With r2SCAN+rVV10, we obtain for the (001) surface of AgAl$_3$As$_2$Te$_2$ (P$\bar{4}$m2) a semilocal electron affinity of 3.35 eV and a semilocal ionisation energy of 4.41 eV. Calculations on the (010) surface of Al$_3$BN$_4$ (Cm) with r2SCAN+rVV10 (remark: the crystal distorts in a learned potential) yield a semilocal electron affinity of 1.22 eV and a semilocal ionisation energy of 5.71 eV. Calculations on the (100) surface of CuGaSnS$_4$ (I$\bar{4}$) with r2SCAN+rVV10 (remark: a learned potential puts a cut that couldn't be used 0.06 J/m² lower) yield a semilocal electron affinity of 4.58 eV and a semilocal ionisation energy of 6.07 eV. Calculations on the (110) surface of Al$_8$SbAs$_7$ (F$\bar{4}$3m) with r2SCAN+rVV10 yield a semilocal electron affinity of 4.07 eV and a semilocal ionisation energy of 5.40 eV.